Calculated properties

formula & symmetry & case & theory & remark & result & measured \\
\hline
MoW3Se8 & No. 187 & neutral vacant W site & r2SCAN+rVV10 & - & change in net magnetic moment per vacancy 2.22 μB & - \\
Zn2MgTe3 & No. 9 & - & r2SCAN+rVV10 & - & V/N 29.8 Å³/atom & - \\
LaRhGeO & P4/nmm & - & r2SCAN meta-GGA & - & mass per unit volume 7.41 g/cc; signed distance to the hull of all other phases (positive above) -47 meV per atom; crystal binding energy relative to isolated atoms 6.10 eV/atom; D(E_F) 0.26 per eV per atom & - \\
CuGe2As3 & Cc & (101) surface & r2SCAN meta-GGA & - & r2SCAN molecular adsorption energy of H2 -0.13 eV & - \\
SrCrO4 & I41/a & (001) surface, no spin & r2SCAN meta-GGA & - & surface energy σ 0.47 J/m² & - \\
Ir5Mn & No. 10 & - & r2SCAN meta-GGA & - & formation energy -0.16 eV/atom & - \\
zincblende magnesium selenide & - & - & HSE06 hybrid DFT & - & calculated minimum direct band gap 3.60 eV; mass per unit volume 3.24 g/cc; signed distance to the hull of all other phases (positive above) 6 meV per atom & band gap = 4.05 eV (zinc blende, 300 K); MgSe (rock salt, Fm-3m): density = 4.2 g/cm³ \\
PdGa6 & Cmcm & (110) surface & r2SCAN meta-GGA & on (110), next to Ga & dissociative adsorption barrier of gas-phase H2 (r2SCAN) 0.863 eV; E_ads(dissociated H2, adjacent fragments, r2SCAN) 0.47 eV; r²SCAN transition state energy for dissociative chemisorption of H2 0.86 eV & - \\
RuWTa2 & No. 225 & - & r2SCAN meta-GGA & - & net magnetization 0.00 μ_B/atom & - \\
NbTaO4 & No. 12 & interstitial Cl & the study of a defect in HSE06 (with r2SCAN's lattice and size correction) & - & defect acceptor charge transition level (CTL) relative to E_V from the HSE06 hybrid functional 0.41 eV; deepest defect energy level above the VBM or below the CBM, whichever is closer (DFT-HSE06) 0.41 eV & - \\
anti-Ruddlesden-Popper Sr4P2O & - & - & r2SCAN meta-GGA & - & calculated E_gap 1.57 eV & - \\
ZnPtTb2 & No. 225 & - & r2SCAN meta-GGA & - & B_0 94 GPa & - \\
CoFe8 & No. 148 & - & r2SCAN meta-GGA & - & V/N 11.6 Å³/atom & - \\
Zn2CdS3 & No. 9 & - & r2SCAN+rVV10 & - & rigidity modulus 27 GPa; Young's modulus E 73 GPa & - \\
(101) Hf8Cr8ZnAg7S32 surface & No. 42 & - & r2SCAN meta-GGA & - & surface energy σ 0.63 J/m² & - \\
Ni7Si & No. 225 & - & r2SCAN meta-GGA & - & B_0 224 GPa & - \\